Simulation summary

With r2SCAN, we obtain for interstitial H in non-crystalline In-Sn oxide of metal ratio In:Sn = 5:1 (charge +1, as a hydroxyl whose O is bonded to In at 2.16 Å, In at 2.17 Å, with the next O 1.65 Å from H) (remark: a learned potential made the glass; this method's wavenumbers just missed their lab check) a harmonic O-H stretch wavenumber of 3142 cm-1, a O-H bond length of 0.991 Å and a Bader charge of H of 0.60 e.
With rev-vdW-DF2, we obtain for the reaction Al(CH3CH(CH2)CH3)(dmap)* → Al(dmap)* + CH3CH(CH2)CH3* on Al/Cu-terminated η2-CuAl(001) (axes b < c < a) (dmap: 1-dimethylamino-2-propoxide) a Al-C distance in the transition state (breaking bond) of 2.79 Å, a magnitude of the transition state's imaginary frequency (rigid slab) of 40 cm-1, a net Bader charge on the adsorbate in the transition state of -0.22 e and a zero-point correction to the forward barrier of -0.04 eV.
Calculations on HF-covered tetragonal SrTiO₃(001), TiO₂-terminated, at 9.9 HF per nm², starting from the bare surface (1.21 nm² cell) with r²SCAN+rVV10 (remark: a rebuilt layer, which a real surface needn't reach; from a provisional projection) yield a mean F-Ti ICOHP (added F bonded to 1 Ti) of -4.94 eV and a mean F-Ti bond order ICOBI (added F bonded to 1 Ti) of 0.66.
Calculations on adsorbed SiH₃CH₃ on Me-amd-precovered (1.9 nm⁻²) Ni/Si-terminated NiSi(111) (1.54 nm² cell, Me-amd: N,N'-dimethylacetamidinate) with rev-vdW-DF2 yield a net Bader charge on the adsorbate of -0.04 e, a work function change on adsorption of 0.17 eV and a highest harmonic wavenumber of the adsorbate of 3009 cm-1.
Calculations on cation-codoped polar orthorhombic Hf₀.₅Zr₀.₅O₂ containing Ba (6.25% of cation sites) and Ta (12.5% of cation sites) (stress-free, one quasi-random Hf13Zr13Ta4Ba2O64 cell, uniform polarization reversal with the polar and spacer layers swapping roles) with PBEsol (remark: not checked against measurements; another path to the same state is lower) yield a switching barrier of 62.0 meV per formula unit.
Calculations on the Te–C complex (Te_As–C_As) in CuAu-I ordered InGaAs₂ (In and Ga in alternate (001) planes (the real alloy is mostly random), charge 0, atom: C with 2 Ga at 2.00 to 2.03 Å and 2 In at 2.26 Å, part of the defect) with HSE06 ΔSCF on r²SCAN geometries (remark: such values missed their lab check; one k-point can split like atoms by about 0.3 eV) yield a core-level C 1s binding-energy shift (relative to C on As's site at charge -1) of 0.24 eV.
With HSE06 on r²SCAN geometries, we obtain for interstitial Mg at the threading edge (a-type) dislocation in AlN [P63mc] (Burgers vector 1/3⟨11-20⟩, line along [0001], glide plane (1-100), core structure: 4 ring, one defect per 10.0 Å of line) (remark: the same calculation in r2SCAN missed its lab check in Si; the clean core has a lower form, which was corrected for; the core shifts or is rebuilt, so it depends on the defects' spacing) a binding energy to the dislocation (positive if they attract, Fermi level at mid-gap, charge 0 at the core and +2 in the bulk) of 4.58 eV, a binding energy to the dislocation (positive if they attract, charge +2) of 3.30 eV, a binding energy to the dislocation (positive if they attract, charge 0) of 8.33 eV and a binding energy to the dislocation (positive if they attract, charge -1) of 10.46 eV.
With harmonic transition-state theory on optB88-vdW//rev-vdW-DF2, we obtain for the reaction ZrHCp2Cl* → ZrCp2Cl* + H* on Al-terminated D023-ZrAl3(110) (remark: the same calculation in rev-vdW-DF2 missed its lab check on barriers; an earlier saddle may be higher) a log10 of the forward rate constant in s⁻¹ (200 °C) of 5.1, a log10 of the forward rate constant in s⁻¹ (300 °C) of 6.3, a log10 of the forward rate constant in s⁻¹ (400 °C) of 7.2 and a log10 of the backward rate constant in s⁻¹ (300 °C, per site at unit coverages) of 7.6.
With BEEF-vdW on rev-vdW-DF2 geometries, we obtain for an ordered monolayer of the thiol C12H26S (R-SH → RS* + ½ H2, R = dodecyl) on bare Al(111) (3.63 molecules per nm², 1 per cell) (remark: not checked against measurements; a thicker slab binds a little more weakly) a reaction energy per molecule (from the uncoated surface and the gas, negative if favourable) of -1.88 eV.
Calculations on a C atom (bonded to 3 C; 3.0 Å above the adsorbate-free surface's top heavy atom) of intact adsorbed Mg(EtCp)2 on hydroxyl-covered (0001) face of alpha-Al₂O₃ bearing 15.3 bridged OH groups per square nanometre (coverage 0.73 per nm²) with HSE06 ΔSCF on r²SCAN+rVV10 geometries (remark: its lab check passed, but had no case like this; partly dissociated, with a bond stretched by over 18%) yield a core-level C 1s binding energy (from the vacuum level of the adsorbate-free surface, calibrated to one measured line) of 286.99 eV.
With r²SCAN+rVV10, we obtain for P [Cmce] (black-phosphorus-type structure, axes a < c < b, in tension along [001], other stresses relaxed) a true tensile stress (at 1% tensile strain) of 0.51 GPa, a true tensile stress (at 2.5% tensile strain) of 1.26 GPa, a true tensile stress (at 5% tensile strain) of 2.46 GPa, a true tensile stress (at 7.5% tensile strain) of 3.57 GPa, a true tensile stress (at 10% tensile strain) of 4.53 GPa and a true tensile stress (at 12.5% tensile strain) of 5.43 GPa.
Calculations on the Zr–Ta complex (Zr_Hf–Ta_Hf) in ferroelectric orthorhombic HfO₂ (charge 0, spin 1/2, about C1 symmetry, nucleus: Zr with 7 O at 2.04 to 2.28 Å, part of the defect, 3.77 Å from the atom with the most spin) with HSE06 (remark: hardly checked against measurements for such a metal; the electron may be partly the host's own; the isotropic part lacks core polarization) yield an axial ⁹¹Zr hyperfine coupling b (A∥ = a + 2b) of 0.55 MHz.
With r²SCAN with a full core hole, we obtain for an O atom (neighbours Ga at 1.84 Å (which has 4 O), Ga at 1.86 Å (4 O), Zn at 2.02 Å (4 O)) in amorphous ternary oxide containing gallium and zinc in a mole ratio of 1 to 1 (defect-free, quenched sample 2, 1 eV broadening, energy scale calibrated to ZnO's measured peak) (remark: not checked against measurements; a learned potential made the glass) a peak cross-section of the O K-edge absorption (1st of 3 peaks) of 1.09 Mb, a peak cross-section of the O K-edge absorption (2nd of 3 peaks) of 1.06 Mb and a peak cross-section of the O K-edge absorption (3rd of 3 peaks) of 0.36 Mb.
Calculations on a Ga atom (bonded to 4 O; 3.60 Å from the defect) at an O vacancy holding two H (charge 0; as two H on metals; the missing O was bonded to 1 In, 1 Ga and 1 Zn; nearest metals Ga at 1.7 Å, Zn at 2.1 Å, In at 2.3 Å, Ga at 3.3 Å and Ga at 3.7 Å) in amorphous In-Ga-Zn oxide (In:Ga:Zn = 1:4:1) with r2SCAN (remark: not checked against measurements; a learned potential made the glass; with the core hole its sign may differ) yield an initial-state Ga 1s binding-energy shift (relative to its element's mean in the defect-free film) of 0.08 eV and an initial-state Ga 1s binding-energy shift (relative to the same atom without the defect) of 0.03 eV.
Calculations on gaseous GeMe3(NH2) (name: aminotrimethylgermane) with binary-encounter-Bethe (BEB) theory on G0W0 levels//ωB97X-D3(BJ) (remark: not checked against measurements) yield an electron energy at the peak of the ionization cross section of 70 eV.
With r²SCAN+rVV10, we obtain for the short-circuited IrO₂(100)/Pca2_1-HfO₂(001)/IrO₂(100) heterostructure with each electrode terminated by its O plane (8 cation planes thick, rutile IrO2 strained to fit the film, abrupt single-domain model, polarization counted from cubic fluorite, polarized from bottom to top, with one O moved from the film's outermost layer into the electrode at the bottom interface, one per 79 Å², neutral cell, planes counted from the interface that the polarization points away from) (remark: not checked against measurements; the electrode is strained by up to 5.1%; the film became distorted at an interface) a defect-induced band shift relative to the Fermi level in cation plane 1 of -0.17 eV, a defect-induced band shift relative to the Fermi level in cation plane 2 of -0.29 eV, a defect-induced band shift relative to the Fermi level in cation plane 3 of -0.22 eV, a defect-induced band shift relative to the Fermi level in cation plane 4 of -0.15 eV, a defect-induced band shift relative to the Fermi level in cation plane 5 of -0.12 eV and a defect-induced band shift relative to the Fermi level in cation plane 6 of -0.08 eV.
With PBE0-D3(BJ)//ωB97X-D3(BJ), we obtain for the protonolysis reaction HfFI₃(g) + HI(g) → HfI₄(g) + HF(g) (remark: the same calculation in ωB97M-V missed its lab check on transition metals' reaction enthalpies) a reaction enthalpy at 298 K of 28.7 kJ/mol.
Calculations on an In atom (bonded to 5 O; 3.94 Å from the defect) at interstitial H (charge +1; as a hydroxyl; nearest metals Ga at 2.6 Å, Ga at 2.6 Å, In at 2.7 Å, Zn at 2.8 Å and Ga at 2.8 Å) in amorphous InGaZnO_x (In/Ga/Zn molar ratio 2/3/1) with r2SCAN (remark: such values missed their lab check, which had only other elements; a learned potential made the glass; includes a lasting rearrangement of the glass) yield a quadrupole coupling C_Q of ¹¹⁵In of -312 MHz and a field-gradient asymmetry η of 0.55.
With PBEsol on r²SCAN+rVV10 geometries, we obtain for a slab model of the orthorhombic Pca21 Hf₀.₅Zr₀.₅O₂ (010) surface (free-standing, 6 cation layers) (polar axis c, Hf and Zr in alternate planes, 2×1 cell, bare, doped with 2 N for O and 1 O vacancy per 53 Å² cell, dopants in the second cation layer) (remark: not checked against measurements) a solution energy (taking up NH3 and giving off H2O) of 2.375 eV per N and a change on doping in the vacuum-level step (face near the dopants minus far face) of -0.29 eV.
With rev-vdW-DF2, we obtain for the reaction CH3CH2I* → CH2CH2I* + H* on Mo(110) precovered with 10.7 O per nm² (1.12 nm² cell) (remark: this method missed its lab check on clean surfaces' barriers; the layer has a lower arrangement that the search missed; the barrier may be too high, as the path starts above the reactants' lowest state; the layer rearranges into a higher form than its reference, and a lower one may exist; the clean surface's value is doubtful; further bonds break past the saddle) an energy of the transition state less that on the clean surface, both relative to the gas of 1.30 eV.
With RPBE//r²SCAN+rVV10, we obtain for the reaction Ga* + 3 F* + NH3(g) → GaF3(NH3)(g) at the added Ga atom (originally bonded to 6 F) on (011̄2) GaF₃ with one additional GaF₃ unit (2.01 nm² cell) (remark: not checked against measurements) an overall reaction energy per atom removed of -0.36 eV.
Calculations on SiH₂I₂ on pristine hexagonal wurtzite ZnO(101̄0) (coverage 0.75 per nm², intact) with r²SCAN+rVV10 (remark: not checked against measurements; at best metastable, as a reacted form is lower in r2SCAN+rVV10) yield an adsorption energy (negative if bound) of -1.10 eV.
Calculations on an In atom (bonded to 5 O; 3.49 Å from the defect) at an O vacancy holding one H (charge -1; as H on metal; the missing O was bonded to 2 In and 1 Ga; nearest metals Ga at 1.6 Å, In at 1.9 Å, In at 2.4 Å, In at 3.1 Å and Ga at 3.1 Å) in amorphous ternary oxide containing indium and gallium in a mole ratio of 2 to 1 with HSE06 on r²SCAN geometries (remark: such values missed their lab check, which had only other elements; a learned potential made the glass; metals trap two of the electrons, and in HSE06 such forms are almost never as stable as charge +1) yield a quadrupole coupling C_Q of ¹¹⁵In of 233 MHz.
With ωB97M-V/C-PCM//B3LYP-D4, we obtain for the reaction of H₂O₂ with GeF(OH)₂(GeH₃) in water to give H₂O and GeF(OH)₂(OGeH₃) (undissociated molecules at 1 mol/L in pure water, no explicit solvent) (remark: checked against only a few measurements) a Gibbs energy of reaction at 25 °C of -355.9 kJ/mol.